Q: What does r2SCAN meta-GGA give for FeCu3Li4F12 (P-1)?
A: The maximum local spin moment is 4.240 μ_B.

Task: estimate the PBE+U result for BiPFe2O6 (R3m) (spins ferromagnetic).
Answer: maximum local spin moment 4.237 μ_B

Task: estimate the GGA-PBE result for CoTa2C2 (P4/mnc).
Answer: maximum local spin moment 0.000 μ_B

Q: What does PBE+U give for VNaO2F2 (P21/m)?
A: The maximum local spin moment is 0.000 μ_B.

Task: estimate the GGA-PBEsol result for ordered Cd0.5Hg0.5MnS2 (P3m1) (same cell size and shape as CdHgZn2S4).
Answer: maximum local spin moment 4.050 μ_B

Task: estimate the PBE+U result for CrPbGeO5 (C2/c).
Answer: maximum local spin moment 2.650 μ_B

Q: What does GGA-PBE give for NiFeP (Pm) (ε_biax = -1% in the (010) plane)?
A: The maximum local spin moment is 1.971 μ_B, the total energy per atom referenced to zero strain is 2.314 meV per atom and the average in-plane stress (tensile positive) is -3.365 GPa.

Task: estimate the GGA-PBE result for Al4Mn8Sc (C2).
Answer: maximum local spin moment 2.170 μ_B

Task: estimate the r2SCAN meta-GGA result for FeAl3Co4 (P4/mmm) (ε_biax = +3% in the (100) plane).
Answer: maximum local spin moment 3.018 μ_B

Q: What does GGA-PBEsol give for FeRbF4 (P4/mmm) (ε_biax = +2% in the (001) plane) (remark: doubtful: the result may have an error that comes from the set-up or the analysis)?
A: The maximum local spin moment is 3.741 μ_B.

Task: estimate the GGA-PBEsol result for KFeTe2 (C2/c) (+1.5% biaxial strain in the (010) plane).
Answer: maximum local spin moment 2.885 μ_B

Q: What does HSE06 hybrid DFT give for Al2YbGdO6 (P-3m1) (under an applied pressure of 10 GPa) (remark: 4f moments left out)?
A: The maximum local spin moment is 6.830 μ_B.